When the (010) surface of TiSi (Cmmm) (10.3 Å film) is calculated with PBEsol, the work function is 3.73 eV. We ran PET-OMat-S (machine-learned potential) on WVGe$_{2}$Si$_{2}$ (Cmmm) and found that its formation energy is -0.18 eV/atom. When a sheet of hafnium disulphide is calculated with PBE, the ionization potential is 6.91 eV. When Hg$_{2}$MgCdSTe$_{3}$ (Pm) is calculated with PBE, the mean distance from Hg to its 4 nearest neighbours is 2.792 Å and the mean distance from Mg to its 4 nearest neighbours is 2.739 Å. When ZnHgSeSO$_{8}$ (Pm) is calculated with HSE06 (remark: doubtful: it includes the strain energy of another functional's geometry), the energy of mixing from HgZnSe2O8 and HgZnS2O8 in the Pm structure is -6.793 meV/atom. We ran PBE on the (010) facet of Ni$_{3}$PdGeSi (P2$_{1}$/m) (film thickness 5.6 Å) and found that its work function is 4.73 eV. When scandium gallium nitride (ScGaN$_{2}$) (R$\bar{3}$m) is calculated with LDA, the lattice constant a is 3.081 Å, the lattice constant c is 14.62 Å, the density is 5.914 g/cm³, the mean distance to the nearest neighbour is 2.144 Å and the shortest distance between two atoms is 2.131 Å. We ran PBEsol on the (10-10) surface of PdNiSi (P-62m) (21.1 Å film) and found that its surface energy is 2.05 J/m2. When the (11$\bar{2}$0) facet of mercury zinc selenide (HgZnSe$_{2}$) (R3m) (film thickness 4.1 Å) is calculated with r2SCAN, the electron affinity is 3.89 eV. When magnesium zinc oxide (Mg$_{3}$Zn$_{2}$O$_{5}$) (R$\bar{3}$m) is calculated with SevenNet-l3i5 (machine-learned potential), the formation energy is -2.14 eV/atom. We ran r2SCAN on the (11$\bar{2}$0) facet of NbSiC$_{2}$ (P3m1) (film thickness 6.4 Å) and found that its work function is 4.26 eV. When the (110) facet of fluorite-type CuAl$_{2}$ (Fm$\bar{3}$m) (film thickness 8.1 Å) is calculated with PBEsol (remark: doubtful), the density of states within about 0.2 eV of the Fermi level is 0.533 states/eV per atom.